DFT results

When the displacement of one H2O from aqueous [Ir(H2O)6]³⁺ by SO4²⁻ to form [Ir(SO4)(H2O)5]⁺ (ligand, in any protonation state: sulfate) is calculated with LC-ωPBE-D3(BJ)/SMD//B3LYP-D4 with no outer waters (remark: the same calculation in ωB97M-V/SMD missed its lab check; the method's mean absolute error on like measurements is 10.4 log units), the binding constant expressed as log10 K at 25 °C is 19.0.

When the aqueous equilibrium [Cd(H2PO4)(H2O)5]⁺ + H2PO4⁻ ⇌ [Cd(H2PO4)2(H2O)4] + H2O (ligand, in any protonation state: phosphate) is calculated with ωB97M-V/SMD//B3LYP-D4 with no outer waters (remark: this method missed its lab check; the method's mean absolute error on like measurements is 9.3 log units), the binding constant expressed as log10 K at 25 °C is 7.2 and the ΔrG° at 25 °C is -40.9 kJ/mol.

When the aqueous equilibrium [Cu(NO3)2(H2O)4] + NO3⁻ ⇌ [Cu(NO3)3(H2O)2]⁻ + 2 H2O (ligand, in any protonation state: nitrate) is calculated with r2SCAN-D4/SMD//B3LYP-D4 with no outer waters (remark: the same calculation in ωB97M-V/SMD missed its lab check; the method's mean absolute error on like measurements is 10.1 log units), the binding constant expressed as log10 K at 25 °C is 3.2.

We ran ωB97M-V/SMD//B3LYP-D4 with no outer waters on the displacement of 2 H2O from [Ba(H2O)9]²⁺(aq) by HPO4²⁻(aq) to form [Ba(HPO4)(H2O)7](aq) (ligand, in any protonation state: phosphate) (remark: this method missed its lab check; the method's mean absolute error on like measurements is 9.3 log units) and found that its binding constant expressed as log10 K at 25 °C is 8.1 and its ΔrG° at 25 °C is -46.0 kJ/mol.

We ran ωB97M-V/SMD//B3LYP-D4 with 12 explicit outer waters on C6H5N3 binding to [Rh(H2O)6]³⁺ in water (giving [Rh(C6H5N3)(H2O)5]³⁺ + H2O) (ligand, in any protonation state: benzotriazole) (remark: this method missed its lab check; the method's mean absolute error on like measurements is 2.5 log units) and found that its binding constant expressed as log10 K at 25 °C is 7.4 and its ΔrG° at 25 °C is -42.4 kJ/mol.

When the aqueous-phase conversion of [Ce(H2O)8]³⁺ to [Ce(C3H6NO3)(H2O)6]²⁺ by uptake of C3H6NO3⁻ and loss of 2 H2O (ligand, in any protonation state: L-serinate) is calculated with r2SCAN-D4/SMD//B3LYP-D4 with no outer waters (remark: the same calculation in ωB97M-V/SMD missed its lab check; the method's mean absolute error on like measurements is 10.1 log units; Ce's f orbital was held fixed, which can move it by several kJ/mol), the binding constant expressed as log10 K at 25 °C is 11.2.

We ran PBE0-D3(BJ)/SMD//B3LYP-D4 with no outer waters on the aqueous equilibrium [Pb(C3H4N2)(H2O)3]²⁺ + C3H4N2 ⇌ [Pb(C3H4N2)2(H2O)2]²⁺ + H2O (ligand, in any protonation state: imidazole) (remark: the same calculation in ωB97M-V/SMD missed its lab check; the method's mean absolute error on like measurements is 10.0 log units) and found that its binding constant expressed as log10 K at 25 °C is 1.7.

When the aqueous equilibrium [Mn(SO4)(H2O)5] + SO4²⁻ ⇌ [Mn(SO4)2(H2O)4]²⁻ + H2O (ligand, in any protonation state: sulfate) is calculated with r2SCAN-D4/SMD//B3LYP-D4 with no outer waters (remark: the same calculation in ωB97M-V/SMD missed its lab check; the method's mean absolute error on like measurements is 10.1 log units), the binding constant expressed as log10 K at 25 °C is 8.4.

We ran r2SCAN-D4/SMD//B3LYP-D4 with 12 explicit outer waters on C3H4N2 binding to [Cr(C3H4N2)(H2O)5]³⁺ in water (giving [Cr(C3H4N2)2(H2O)4]³⁺ + H2O) (ligand, in any protonation state: pyrazole) (remark: the same calculation in ωB97M-V/SMD missed its lab check; the method's mean absolute error on like measurements is 2.9 log units) and found that its binding constant expressed as log10 K at 25 °C is 3.6.

When the reaction [Ir(H2O)6]³⁺ + C2H8N2 ⇌ [Ir(C2H8N2)(H2O)4]³⁺ + 2 H2O in aqueous solution (ligand, in any protonation state: ethylenediamine) is calculated with PBE0-D3(BJ)/SMD//B3LYP-D4 with no outer waters (remark: the same calculation in ωB97M-V/SMD missed its lab check; the method's mean absolute error on like measurements is 10.0 log units), the binding constant expressed as log10 K at 25 °C is 36.7.

We ran PBE0-D3(BJ)/SMD//B3LYP-D4 with 12 explicit outer waters on the displacement of 4 H2O from [Cu(H2O)6]²⁺(aq) by C4H5NO4²⁻(aq) to form [Cu(C4H5NO4)(H2O)2](aq) (ligand, in any protonation state: L-aspartate) (remark: the same calculation in ωB97M-V/SMD missed its lab check; the method's mean absolute error on like measurements is 3.3 log units) and found that its binding constant expressed as log10 K at 25 °C is 18.4.

We ran ωB97M-V/C-PCM//B3LYP-D4 with no outer waters on the equilibrium between [Mg(H2O)6]²⁺ + C10H12N2O8⁴⁻ and [Mg(C10H12N2O8)(H2O)]²⁻ + 5 H2O in water (ligand, in any protonation state: ethylenediaminetetraacetate) (remark: the same calculation in ωB97M-V/SMD missed its lab check) and found that its binding constant expressed as log10 K at 25 °C is 46.2.

We ran ωB97M-V/C-PCM//B3LYP-D4 with no outer waters on the aqueous reaction [Ag(SO4)(H2O)3]⁻ + SO4²⁻ → [Ag(SO4)2]³⁻ + 3 H2O (ligand, in any protonation state: sulfate) (remark: the same calculation in ωB97M-V/SMD missed its lab check; a structure keeps a stray imaginary mode) and found that its binding constant expressed as log10 K at 25 °C is 2.0.

When the formation of [La(C2O4)2(H2O)4]⁻ from [La(C2O4)(H2O)7]⁺ and C2O4²⁻ in aqueous solution with release of 3 H2O (ligand, in any protonation state: oxalate) is calculated with r2SCAN-D4/SMD//B3LYP-D4 with no outer waters (remark: the same calculation in ωB97M-V/SMD missed its lab check; the method's mean absolute error on like measurements is 10.1 log units), the binding constant expressed as log10 K at 25 °C is 8.3.

We ran r2SCAN-D4/SMD//B3LYP-D4 with no outer waters on the aqueous equilibrium [Ag(C2H3N3)(H2O)2]⁺ + C2H3N3 ⇌ [Ag(C2H3N3)2]⁺ + 2 H2O (ligand, in any protonation state: 1,2,4-triazole) (remark: the same calculation in ωB97M-V/SMD missed its lab check; the method's mean absolute error on like measurements is 10.1 log units) and found that its binding constant expressed as log10 K at 25 °C is 4.4.

We ran LC-ωPBE-D3(BJ)/SMD//B3LYP-D4 with no outer waters on the aqueous equilibrium [Pd(C2H3O2)(H2O)3]⁺ + C2H3O2⁻ ⇌ [Pd(C2H3O2)2(H2O)2] + H2O (ligand, in any protonation state: acetate) (remark: the same calculation in ωB97M-V/SMD missed its lab check; the method's mean absolute error on like measurements is 10.4 log units) and found that its binding constant expressed as log10 K at 25 °C is 10.5.

We ran PBE0-D3(BJ)/SMD//B3LYP-D4 with no outer waters on the equilibrium between [Hg(H2O)6]²⁺ + C10H12N2O8⁴⁻ and [Hg(C10H12N2O8)(H2O)]²⁻ + 5 H2O in water (ligand, in any protonation state: ethylenediaminetetraacetate) (remark: the same calculation in ωB97M-V/SMD missed its lab check; the method's mean absolute error on like measurements is 10.0 log units) and found that its binding constant expressed as log10 K at 25 °C is 45.3.

When the displacement of 3 H2O from [Ge(H2O)4]²⁺(aq) by C3H2O4²⁻(aq) to form [Ge(C3H2O4)(H2O)](aq) (ligand, in any protonation state: malonate) is calculated with LC-ωPBE-D3(BJ)/SMD//B3LYP-D4 with no outer waters (remark: the same calculation in ωB97M-V/SMD missed its lab check; the method's mean absolute error on like measurements is 10.4 log units), the binding constant expressed as log10 K at 25 °C is 30.5.

We ran ωB97M-V/C-PCM//B3LYP-D4 with no outer waters on the aqueous equilibrium [ScCl(H2O)5]²⁺ + Cl⁻ ⇌ [ScCl2(H2O)5]⁺ (remark: the same calculation in ωB97M-V/SMD missed its lab check) and found that its binding constant expressed as log10 K at 25 °C is 5.9.

When C2H3N3 binding to [Co(C2H3N3)(H2O)5]³⁺ in water (giving [Co(C2H3N3)2(H2O)4]³⁺ + H2O) (ligand, in any protonation state: 1,2,4-triazole) is calculated with PBE0-D3(BJ)/SMD//B3LYP-D4 with no outer waters (remark: the same calculation in ωB97M-V/SMD missed its lab check; the method's mean absolute error on like measurements is 10.0 log units), the binding constant expressed as log10 K at 25 °C is 8.8.

When the reaction [Sn(C3H2O4)(H2O)2] + C3H2O4²⁻ ⇌ [Sn(C3H2O4)2]²⁻ + 2 H2O in aqueous solution (ligand, in any protonation state: malonate) is calculated with ωB97M-V/C-PCM//B3LYP-D4 with no outer waters (remark: the same calculation in ωB97M-V/SMD missed its lab check), the binding constant expressed as log10 K at 25 °C is 16.8.

When aqueous complex formation ([Fe(C2H8N2)(H2O)4]^2+ + C2H8N2 = [Fe(C2H8N2)2(H2O)2]^2+ + 2 H2O) (ligand, in any protonation state: ethylenediamine) is calculated with ωB97M-V/C-PCM//B3LYP-D4 with no outer waters (remark: the same calculation in ωB97M-V/SMD missed its lab check), the binding constant expressed as log10 K at 25 °C is 11.1.

When the aqueous equilibrium [Au(C2H8NO)(OH)(H2O)2]³⁺ + C2H7NO ⇌ [Au(C2H7NO)2(H2O)]³⁺ + 2 H2O (ligand, in any protonation state: ethanolamine) is calculated with r2SCAN-D4/SMD//B3LYP-D4 with no outer waters (remark: the same calculation in ωB97M-V/SMD missed its lab check; the method's mean absolute error on like measurements is 10.1 log units; a structure keeps a stray imaginary mode), the binding constant expressed as log10 K at 25 °C is 19.4.

We ran ωB97M-V/SMD//B3LYP-D4 with 12 explicit outer waters on the ligand exchange reaction [Pt(C3H4N2)(H2O)3]²⁺ + C3H4N2 → [Pt(C3H4N2)2(H2O)2]²⁺ + H2O in water (ligand, in any protonation state: imidazole) (remark: this method missed its lab check; the method's mean absolute error on like measurements is 2.5 log units) and found that its binding constant expressed as log10 K at 25 °C is 13.9 and its ΔrG° at 25 °C is -79.5 kJ/mol.